r2SCAN run on BGaSb2 [P-4m2] (remark: doubtful: the gap is so narrow that the bands may be crossed or inverted) finished: calculated band gap = 0.02 eV